AlBiO₃(11-20) surface (R-3), 10.1 Å thick film by GGA-PBEsol → average distance from each atom to its closest neighbor 1.918 Å, extent of the slab's atomic coordinates along the surface normal 9.284 Å, shortest interatomic distance 1.765 Å
ZnSnN₂(11-20) surface (P3m1), 6.8 Å thick film by GGA-PBEsol → average distance from each atom to its closest neighbor 1.973 Å, extent of the slab's atomic coordinates along the surface normal 5.124 Å, shortest interatomic distance 1.926 Å
Bi₂O₂S(101) surface (I4/mmm), 7.3 Å thick film by GGA-PBEsol → average distance from each atom to its closest neighbor 2.294 Å, extent of the slab's atomic coordinates along the surface normal 5.748 Å, shortest interatomic distance 2.158 Å
Ni2GeSi (Pmn21), (010) surface, 10.7 Å film by GGA-PBE → average distance from each atom to its closest neighbor 2.332 Å, extent of the slab's atomic coordinates along the surface normal 9.891 Å, shortest interatomic distance 2.269 Å
bronze-phase TiO₂(100) surface, 17.3 Å thick film by LDA → average distance from each atom to its closest neighbor 1.830 Å, extent of the slab's atomic coordinates along the surface normal 15.78 Å, shortest interatomic distance 1.724 Å
ordered WS₀.₅Se₁.₅ (P2₁/m), 2D sheet, 2L by PBE+D3(BJ) → average distance from each atom to its closest neighbor 2.472 Å, thickness between the outermost atoms 9.862 Å, mean interlayer spacing ⟨d⟩ 6.396 Å
Pd(111) surface (Fm-3m), 9.0 Å thick film by GGA-PBEsol → average distance from each atom to its closest neighbor 2.734 Å, extent of the slab's atomic coordinates along the surface normal 6.698 Å, shortest interatomic distance 2.728 Å
HfSnS2Se2 (Pm), sheet, 1 layer by PBE+D3(BJ) → average distance from each atom to its closest neighbor 2.578 Å, thickness between the outermost atoms 3.102 Å, lattice parameter a 3.684 Å, b-axis lattice constant 6.525 Å
B11 ZrAg (P4/nmm), (110) surface, 4.9 Å film by r²SCAN → average distance from each atom to its closest neighbor 2.843 Å, extent of the slab's atomic coordinates along the surface normal 2.682 Å, shortest interatomic distance 2.843 Å
rock-salt NaF(110) surface, 11.3 Å thick film by r²SCAN → average distance from each atom to its closest neighbor 2.253 Å, extent of the slab's atomic coordinates along the surface normal 9.664 Å, shortest interatomic distance 2.222 Å
KAgTe(100) surface (P4/nmm), 14.2 Å thick film by GGA-PBEsol → average distance from each atom to its closest neighbor 2.972 Å, extent of the slab's atomic coordinates along the surface normal 12.10 Å, shortest interatomic distance 2.737 Å
Li5In4, (0001) film, about 9 Å thick ({111} on the underlying cubic axes), with Zn for the outermost Li by GGA-PBEsol → average distance from each atom to its closest neighbor 2.752 Å, thickness between the outermost atoms 7.474 Å, nearest-neighbor distance between a substituted site and the rest of the film 2.669 Å
GaInPSb (R3m), (11-20) surface, 6.4 Å film by GGA-PBEsol → average distance from each atom to its closest neighbor 2.463 Å, extent of the slab's atomic coordinates along the surface normal 4.885 Å, shortest interatomic distance 2.308 Å
FeCo2 (I4/mmm), (001) surface, 21.3 Å film by GGA-PBEsol → average distance from each atom to its closest neighbor 2.437 Å, extent of the slab's atomic coordinates along the surface normal 19.41 Å, shortest interatomic distance 2.409 Å
wurtzite CdTe(11-20) surface (P6₃mc), 7.0 Å thick film by GGA-PBE → average distance from each atom to its closest neighbor 2.812 Å, extent of the slab's atomic coordinates along the surface normal 5.030 Å, shortest interatomic distance 2.789 Å
LiCoOSe(11-20) surface (R3m), 9.4 Å thick film by GGA-PBEsol → average distance from each atom to its closest neighbor 1.982 Å, extent of the slab's atomic coordinates along the surface normal 8.341 Å, shortest interatomic distance 1.813 Å
IrCu(110) surface (P4/mmm), 7.5 Å thick film by GGA-PBEsol → average distance from each atom to its closest neighbor 2.584 Å, extent of the slab's atomic coordinates along the surface normal 5.586 Å, shortest interatomic distance 2.577 Å
Mn (Fm-3m), (001) surface, 14.0 Å film by GGA-PBE (remark: doubtful) → average distance from each atom to its closest neighbor 2.445 Å, extent of the slab's atomic coordinates along the surface normal 12.12 Å, shortest interatomic distance 2.414 Å
PbSnSTe(100) surface (Pmmn), 6.5 Å thick film by r²SCAN → average distance from each atom to its closest neighbor 2.850 Å, extent of the slab's atomic coordinates along the surface normal 4.396 Å, shortest interatomic distance 2.626 Å
CoNi(10-10) surface (R-3m), 5.6 Å thick film by GGA-PBEsol → average distance from each atom to its closest neighbor 2.383 Å, extent of the slab's atomic coordinates along the surface normal 4.750 Å, shortest interatomic distance 2.337 Å
2H-VTe₂, 2D sheet, 4L by rev-vdW-DF2 → average distance from each atom to its closest neighbor 2.704 Å, thickness between the outermost atoms 23.96 Å, mean interlayer spacing ⟨d⟩ 6.819 Å
PtSeTe(11-20) surface (P3m1), 7.8 Å thick film by GGA-PBE → average distance from each atom to its closest neighbor 2.538 Å, extent of the slab's atomic coordinates along the surface normal 6.199 Å, shortest interatomic distance 2.447 Å
Ge₂BiSb₃Te₈ (Cm), 2D sheet, layer number N = 1 by rev-vdW-DF2 → average distance from each atom to its closest neighbor 2.973 Å, thickness between the outermost atoms 11.24 Å, lattice parameter a 4.254 Å, b-axis lattice constant 7.369 Å
ordered Cs₀.₅Rb₀.₅O(100) surface (Imm2), 10.5 Å thick film by GGA-PBEsol → average distance from each atom to its closest neighbor 2.145 Å, extent of the slab's atomic coordinates along the surface normal 8.566 Å, shortest interatomic distance 1.497 Å